r²SCAN gives Pr4O4Se3 (Amm2) a hole mass (along a) of 0.37 m_e, a hole mass (along b) of 0.63 m_e and a hole mass (along c) of 3.9 m_e. r²SCAN gives Al4Rh2Zr5 (#55) a states at the Fermi level per eV per atom of its element (Zr 4d) of 0.53, a states at the Fermi level per eV per atom of its element (Rh 4d) of 0.26 and a states at the Fermi level per eV per atom of its element (Al 3p) of 0.16. r²SCAN gives Zn2Zr2Sc (#63) a states at the Fermi level per eV per atom of its element (Sc 3d) of 0.86, a states at the Fermi level per eV per atom of its element (Zr 4d) of 0.90 and a states at the Fermi level per eV per atom of its element (Zn 3d) of 0.013. r2SCAN+U predicts that langbeinite-type Mo3Ni2Cs2O12 has a computed band gap of 4.1 eV.